CsCl-type LiPd (Pm-3m) (r²SCAN geometry) was studied in r²SCAN+SOC + Boltzmann transport with a constant mean free path (remark: not checked against measurements), where its transverse orbital magnetoresistance Δρ/ρ (averaged over three axes, with field times mean free path at 100 T nm) equals 0.23 %, its transverse orbital magnetoresistance Δρ/ρ (averaged over three axes, with field times mean free path at 1000 T nm) equals 4.2 %, its longitudinal orbital magnetoresistance Δρ/ρ (averaged over three axes, with field times mean free path at 100 T nm) equals 0.022 % and its longitudinal orbital magnetoresistance Δρ/ρ (averaged over three axes, with field times mean free path at 1000 T nm) equals 0.65 %.
Interstitial As in 3C-SiC (F-43m) (charge +5, no free-carrier scattering, 1e20 defects/cm³, 300 K, relaxation-time approximation) was studied in PBEsol (partly with r²SCAN force constants) + T-matrix and Boltzmann transport (remark: the same calculation in r2SCAN missed its lab check on dopants that give free carriers; the defect's scattering is probably a little low; may not be converged in the phonon mesh), where its phonon frequency (below which 50% of the heat is carried) equals 1.8 THz and its phonon mean free path (below which 50% of the heat is carried) equals 3000 nm.
Within HSE06, a H–C defect pair (Hᵢ–C_N) in beta-Si₃N₄ (P6₃/m) (energetically preferred configuration in each charge state) (remark: the pair may not be bound; not checked against measurements) is found to have a change in formation energy at a hydrostatic volume change of -1.5% (charge -2, Fermi level at the valence band top) of 189 meV, a change in formation energy at a hydrostatic volume change of +1.5% (charge -2, Fermi level at the valence band top) of -190 meV, a change in formation energy at -2% biaxial strain in the (001) plane (charge -2, Fermi level at the valence band top) of 408 meV, a change in formation energy at +2% biaxial strain in the (001) plane (charge -2, Fermi level at the valence band top) of -460 meV, a change in formation energy at -1% strain under uniaxial stress along [100] in the most favourable orientation (charge -2, Fermi level at the valence band top) of -21 meV and a change in formation energy at +1% strain under uniaxial stress along [100] in the most favourable orientation (charge -2, Fermi level at the valence band top) of -142 meV.
Within HSE06 on r²SCAN geometries, an added Mo atom in a-Si₂N₂O (defect charge +2, EF at mid-gap, mean over cells (lowest-energy site in each)) (remark: not checked against measurements; a learned potential made the glass; the guest binds to a flaw of the glass in some cells) is found to have a solution energy (against a free Mo atom) of -1.42 eV.
Within GGA-PBEsol, the solute element Mn at the (111)-oriented free surface of Cu (Fm-3m) (stepped (557) surface, no reconstruction, close-packed A steps separated by 12.4 Å terraces, one step-edge Cu replaced by Mn every 7.6 Å along the edge) is found to have a magnetic moment of Mn of 4.0 μB.
Within scalar-relativistic PBE0, the isolated neutral Mo–Ba diatomic system (lowest potential curve found, separated-atom asymptote set to zero) (remark: not checked against measurements) is found to have an interaction energy (0.35 Å apart) of 8787.8 eV, an interaction energy (0.4 Å apart) of 6056.0 eV, an interaction energy (0.45 Å apart) of 4364.3 eV, an interaction energy (0.5 Å apart) of 3238.4 eV, an interaction energy (0.6 Å apart) of 1846.4 eV and an interaction energy (0.7 Å apart) of 1069.0 eV.
An F atom (bonded to C of the surface) of reacted XeF2 (split into Xe (with no bond to the surface), CH3F (with CH3 from the slab, with no bond to the surface) and F (on Si)) on am-SiO₂ with a surface concentration of 4.1 Si-CH₃ moieties per nm² (θ = 0.69 nm⁻²) was studied in r²SCAN ΔSCF on r²SCAN+rVV10 geometries (remark: not checked against measurements; one small patch, and a learned potential made the glass; other products may be lower), where its core-level F 1s binding-energy shift (relative to F bonded to Xe in gaseous XeF2) equals -0.01 eV, its initial-state part of the F 1s shift (relative to F bonded to Xe in gaseous XeF2) equals -0.50 eV and its final-state (screening) part of the F 1s shift (relative to F bonded to Xe in gaseous XeF2) equals 0.49 eV.
A Ga atom (bonded to 5 O; 2.10 Å from the defect) at an O vacancy (charge +2; the missing O was bonded to 1 In, 1 Ga and 2 Zn; nearest metals Zn at 2.0 Å, Ga at 2.1 Å, Zn at 2.1 Å, In at 2.9 Å and Zn at 3.1 Å) in underdense amorphous InGaZnO₄ of density 4.75 g/cm³ was studied in HSE06 on r²SCAN geometries (remark: such values missed their lab check; a learned potential made the glass), where its quadrupole coupling C_Q of ⁷¹Ga equals 27.7 MHz.
Within r²SCAN ΔSCF on HSE06 geometries, an O atom (bonded to 1 H at 0.97 Å, 2 Zn at 1.99 to 2.02 Å and 1 In at 2.28 Å; bonded to the added H; 1.0 Å into the amorphous InGaZnO4 from the interface) at interstitial H (charge +1; 0.1 Å into the amorphous InGaZnO4 from the interface) in a stack of amorphous SiO2 on amorphous InGaZnO4 (model 2) (remark: atoms' shifts narrowly missed their lab check; one small model of the interface) is found to have a core-level O 1s binding-energy shift (relative to the mean line inside the amorphous InGaZnO4 without the defect) of 2.67 eV.
Within PBE0-D3(BJ)//ωB97X-D3(BJ), the gas-phase dissociative ionization e⁻ + AlCl2(OiPr) → AlCl(OiPr)⁺ (rearranged) + Cl + 2 e⁻ (remark: not checked against measurements) is found to have a thermochemical threshold energy at 0 K of 11.99 eV.
N_O with added H near the a-Al₂O₃/a-InGaZnO₄ interface (at a depth of 2.5 Å in amorphous InGaZnO₄ from interface 1) was studied in HSE06 (remark: one site in one model; the passivant doesn't stay bonded at the defect; its depth differs with its charge), where its net spin moment (charge state +3) equals 1 μB and its largest Hirshfeld spin of one atom, on N (charge state +3) equals 0.64 μB.
Within r²SCAN+rVV10//rev-vdW-DF2, AlI(ad) + H(ad) → Al(ad) + HI(ad) on Al/Rh-terminated RhAl(110) (remark: this method puts whole depositions too far uphill) is found to have a reaction energy (each species adsorbed separately) of 2.05 eV.
Within r²SCAN+rVV10, SiMe2(NMe2)2 adsorbed on bare RuAl(110) (undissociated, 1.00 molecules/nm²) is found to have a net Bader charge on the adsorbate of 0.02 e and a work function change on adsorption of -1.67 eV.
A Ti interstitial defect (Tiᵢ) in B3 AlSb was studied in r²SCAN+rVV10, where its distance from the Ti atom to its nearest neighbour, Al (charge 0) equals 2.64 Å.
Within r²SCAN, the fcc Cu(111)/hcp Ru(10-10) interface (stacking from bottom to top, 10:5 coincidence cell, strain ≤ 1.8%, close-packed rows rotated by 19° from one crystal to the next) (remark: an idealized interface) is found to have a net Bader charge per area of the lower Cu of 0.4 e/nm² and a net Bader charge per area of the upper Ru of -0.4 e/nm².
single Bi atom on freestanding 1T-HfSe₂ monolayer with one Se vacancy in the top Se layer (relaxed adsorption geometry, approach from above, periodic sheet of 47 atoms) was studied in r²SCAN+rVV10, where its highest filled level relative to the vacuum (on the atom's side) equals -5.30 eV and its lowest empty level relative to the vacuum (on the atom's side) equals -4.99 eV.